## orthorhombic Sn2NiMg (space group Cmmm, No. 65), (100) slab, t_film = 9.2 Å
DFT-PBEsol results
surface energy σ: 0.87 J/m2

## orthorhombic WYN3 (space group Pmc21, No. 26), (010) slab, t_film = 17.7 Å
DFT-PBEsol results
surface energy σ: 1.08 J/m2

## rhombohedral AgAu2PdCa4 (space group R-3m, No. 166), (11-20) slab, t_film = 7.6 Å
hybrid DFT (HSE06) results
remark: doubtful: it includes the strain energy of another functional's geometry
surface energy σ: 0.60 J/m2

## tetragonal RbClF (space group I4/mmm, No. 139), (100) slab, t_film = 7.9 Å
rSCAN results
remark: doubtful: it includes the strain energy of another functional's geometry
surface energy σ: 0.33 J/m2

## tetragonal InRu4Sc5 (space group P4/mmm, No. 123), (110) slab, t_film = 9.1 Å
PET-MAD-S 1.6 (machine-learned potential) results
surface energy σ: 1.91 J/m2

## monoclinic Zn6Cu2Mn (space group C2/m, No. 12), (100) slab, t_film = 10.5 Å
MACE-MPA-0 (machine-learned potential) results
remark: not the ground state
surface energy σ: 1.02 J/m2

## cubic AuBa2P (space group Fm-3m, No. 225), (110) slab, t_film = 13.8 Å
PET-MAD-S 1.6+D3(BJ) (machine-learned potential) results
surface energy σ: 0.72 J/m2

## tetragonal ScCaSe2 (space group P4/mmm, No. 123), (110) slab, t_film = 14.0 Å
hybrid DFT (HSE06) results
remark: doubtful: it includes the strain energy of another functional's geometry
surface energy σ: 0.35 J/m2

## hexagonal AgLa2Si3 (space group P-6m2, No. 187), (11-20) slab, t_film = 4.2 Å
DFT-PBEsol results
surface energy σ: 1.22 J/m2

## ilmenite-type ZnTiO3 (space group R-3), (10-11) surface, 12.5 Å film
SevenNet-l3i5 (machine-learned potential) results
surface energy σ: 0.90 J/m2

## L10 NiCo, (110) slab, t_film = 6.9 Å
r2SCAN+SOC results
remark: doubtful: it includes the strain energy of another functional's geometry
surface energy σ: 2.51 J/m2

## tetragonal ordered ZnS0.8Se0.2 (space group I-4m2, No. 119), (100) slab, t_film = 5.7 Å
DFT (r2SCAN) results
surface energy σ: 0.55 J/m2

## SrMgAu5 (space group I-4m2), (100) surface, 7.1 Å film
PET-OMAD-S (machine-learned potential) results
surface energy σ: 1.00 J/m2

## monoclinic InZnCsP2 (space group C2/m, No. 12), (110) slab, t_film = 11.9 Å
hybrid DFT (HSE06) results
surface energy σ: 0.48 J/m2

## rhombohedral Ga2InBAs4 (space group R3m, No. 160), (11-20) slab, t_film = 3.9 Å
DFT (r2SCAN) results
surface energy σ: 0.36 J/m2

## cubic RhNbSb (space group F-43m, No. 216), (110) slab, t_film = 10.9 Å
DFT (LDA) results
remark: doubtful: it includes the strain energy of another functional's geometry
surface energy σ: 1.40 J/m2

## tetragonal Pt8W (space group I4/mmm, No. 139), (001) slab, t_film = 7.8 Å
PET-OMAD-S (machine-learned potential) results
surface energy σ: 2.41 J/m2

## trigonal Mo2C (dimolybdenum carbide) (space group P-31m, No. 162), (10-10) slab, t_film = 13.5 Å
DFT (r2SCAN) results
surface energy σ: 3.15 J/m2

## Zr2TiN (space group P63/mmc), (10-10) surface, 11.0 Å film
PET-OMat-S (machine-learned potential) results
surface energy σ: 1.72 J/m2

## SrGaN (space group P4/nmm), (100) surface, 7.5 Å film
DFT-PBEsol results
surface energy σ: 0.95 J/m2

## rhombohedral PdY2Se (space group R-3m, No. 166), (11-20) slab, t_film = 3.9 Å
DFT-PBEsol results
surface energy σ: 1.02 J/m2

## orthorhombic CuAu2Ca2 (space group Immm, No. 71), (100) slab, t_film = 6.3 Å
MACE-MPA-0 (machine-learned potential) results
surface energy σ: 0.75 J/m2

## tetragonal Fe2YBSi (space group I4mm, No. 107), (100) slab, t_film = 7.4 Å
DFT (r2SCAN) results
surface energy σ: 1.97 J/m2

## HfPTe (space group Immm), (010) surface, 11.1 Å film
DFT (r2SCAN) results
surface energy σ: 0.36 J/m2

## orthorhombic Mo3Ti (space group Immm, No. 71), (010) slab, t_film = 8.8 Å
EAM (force field) results
surface energy σ: 1.95 J/m2

## tetragonal CoFeSrSi2 (space group I-4m2, No. 119), (100) slab, t_film = 5.9 Å
DFT (r2SCAN) results
remark: doubtful
surface energy σ: 1.38 J/m2

## FeCoZn (space group I4mm), (110) surface, 10.1 Å film
PET-OMat-S (machine-learned potential) results
surface energy σ: 1.72 J/m2

## monoclinic InAuPd4 (space group C2/m, No. 12), (100) slab, t_film = 4.2 Å
vdW-DF-C09 results
remark: doubtful: it includes the strain energy of another functional's geometry
surface energy σ: 2.03 J/m2

## tetragonal NiRhLaP2 (space group P4/nmm, No. 129), (100) slab, t_film = 8.1 Å
DFT (r2SCAN) results
surface energy σ: 1.12 J/m2

## tetragonal Co4ScSb2 (space group P42/mnm, No. 136), (100) slab, t_film = 3.6 Å
MACE-MPA-0 (machine-learned potential) results
surface energy σ: 1.29 J/m2

## hexagonal CoKCl3 (space group P63/mmc, No. 194), (10-10) slab, t_film = 5.9 Å
hybrid DFT (HSE06) results
remark: doubtful: the reference from which the result counts may be unsound
surface energy σ: 0.06 J/m2

## cubic PuB12 (plutonium dodecaboride) (space group Fm-3m, No. 225), (001) slab, t_film = 3.7 Å
hybrid DFT (HSE06) results
remark: doubtful: it includes the strain energy of another functional's geometry
surface energy σ: 4.10 J/m2